{"formula": "Ni(CH₂CHCH₂)₂(ads) on (Ni,Si)-terminated NiSi(111) with N(CH₃)₂(ads) already present at 2.6 nm⁻²", "case": "1.16 nm² cell", "xc": "optB88-vdW//rev-vdW-DF2", "remark": "the same calculation in rev-vdW-DF2 missed its lab check on clean surfaces; the layer rearranges into a higher form than its reference, and a lower one may exist", "adsorption energy (negative if bound) [eV]": -1.68}
{"formula": "AlH3(N(CH3)3) adsorbed on Al-terminated Al3Ti(110) precovered with 17.1 Al per nm²", "case": "1.4 nm² cell", "xc": "RPBE//rev-vdW-DF2", "remark": "the same calculation in rev-vdW-DF2 missed its lab check on clean surfaces", "adsorption energy (negative if bound) [eV]": -0.16, "change in adsorption energy from the clean surface (positive if weaker) [eV]": 0.47}
{"formula": "cyclo[C(CH₃)CH₂CH₂CH₂CH] on the Al-terminated D0₂₃-ZrAl₃ (110) facet", "xc": "RPBE//rev-vdW-DF2", "remark": "the same calculation in rev-vdW-DF2 missed its lab check", "adsorption energy (negative if bound) [eV]": 0.15, "formation energy (against CH4(g) and H2(g)) [eV]": 6.13}
{"formula": "Co(Me-amd)2 adsorbed on Co/Si-terminated CoSi2(110)", "case": "Me-amd: N,N'-dimethylacetamidinate", "xc": "optB88-vdW//rev-vdW-DF2", "remark": "the same calculation in rev-vdW-DF2 missed its lab check", "adsorption energy (negative if bound) [eV]": -3.50, "formation energy (against Co(s), CH4(g), NH3(g) and H2(g)) [eV]": 6.87}